CuPt-ordered InGaP2
functional: an optimally tuned hybrid (PBE-based)
tuned SR EXX fraction: 22.6 %
Wannier spread Ω of the orbital used for tuning: 3.62 Å²